First-principles data

bare Cu(111), one impact of a neutral 75 eV Ar atom, incident along the normal, aimed at a point 0.1 Å from the middle of the widest gap between the top atoms, on a line that passes 1.36 Å from Cu at the top and 1.47 Å from Cu at the top, slab at 0 K | r2SCAN molecular dynamics (remark: one trajectory, not a mean) | greatest depth of the Ar (below the host's highest atom, negative above it) 2.95 Å | closest approach of the projectile to any Cu atom 1.42 Å | greatest recoil energy of any of the slab's Cu atoms 17.13 eV
α-quartz SiO2(0001) with 9.7 geminal silanols per nm², Cl-substituted at 6.3 OH sites per nm², one impact of a neutral 25 eV Ar atom, incident along the normal, on a line that passes 1.52 Å from Cl 0.7 Å above the top and 1.33 Å from O 2.2 Å below the top, slab at 0 K | r2SCAN molecular dynamics (remark: one trajectory, not a mean) | greatest depth of the Ar (below the host's highest atom, negative above it) 2.46 Å | closest approach of the projectile to any Cl atom 1.94 Å | closest approach of the projectile to any O atom 1.80 Å | closest approach of the projectile to any Si atom 2.26 Å | greatest recoil energy of any of the slab's Si atoms 1.20 eV | greatest recoil energy of any of the slab's O atoms 6.29 eV
Si(100)-(2×1), with one F on each dimer atom, one impact of a neutral 75 eV Ar atom, incident along the normal, aimed at a point 0.1 Å from the middle of the widest gap between the top atoms, on a line that passes 1.89 Å from Si 1.2 Å below the top and 0.15 Å from Si 2.5 Å below the top, slab at 0 K | r2SCAN molecular dynamics (remark: the slab is thin for this impact; one trajectory, not a mean) | greatest depth of the Ar (below the host's highest atom, negative above it) 3.76 Å
WS2 (monolayer), one impact of a neutral 15 eV Ar atom, incident along the normal, aimed at a point 0.1 Å from the highest W atom, on a line that passes 1.77 Å from S at the top and 1.80 Å from S at the top, slab at 0 K | r2SCAN molecular dynamics (remark: one trajectory, not a mean) | greatest depth of the Ar (below the host's highest atom, negative above it) -0.68 Å | closest approach of the projectile to any S atom 2.16 Å | closest approach of the projectile to any W atom 2.29 Å | greatest recoil energy of any of the slab's S atoms 2.22 eV | greatest recoil energy of any of the slab's W atoms 1.56 eV
bare amorphous Al2O3, one impact of a neutral 15 eV Ar atom, incident along the normal, on a line that passes 0.79 Å from O 0.6 Å below the top and 0.88 Å from Al 1.2 Å below the top, slab at 0 K | r2SCAN molecular dynamics (remark: one trajectory, not a mean; a learned potential made the glass) | greatest depth of the Ar (below the host's highest atom, negative above it) -0.20 Å | closest approach of the projectile to any Al atom 1.76 Å | closest approach of the projectile to any O atom 1.86 Å
rearranged form of amorphous Si3N4 with F and NH, one impact of a neutral 50 eV Ar atom, incident at 30° from the normal, on a line that passes 1.59 Å from H 1.0 Å below the top and 1.66 Å from N 1.8 Å below the top, slab at 0 K | r2SCAN molecular dynamics (remark: the slab is thin for this impact; one trajectory, not a mean; a learned potential made the glass) | greatest depth of the Ar (below the host's highest atom, negative above it) 2.26 Å
pristine amorphous InGaZnO4 surface, one impact of a neutral 35 eV Ar atom, incident along the normal, on a line that passes 0.86 Å from O 2.0 Å below the top and 1.02 Å from Zn 2.0 Å below the top, slab at 0 K | r2SCAN molecular dynamics (remark: one trajectory, not a mean; a learned potential made the glass) | greatest depth of the Ar (below the host's highest atom, negative above it) 1.34 Å | closest approach of the projectile to any Ga atom 2.37 Å | closest approach of the projectile to any In atom 3.02 Å | closest approach of the projectile to any O atom 1.63 Å | closest approach of the projectile to any Zn atom 1.48 Å | greatest recoil energy of any of the slab's O atoms 6.16 eV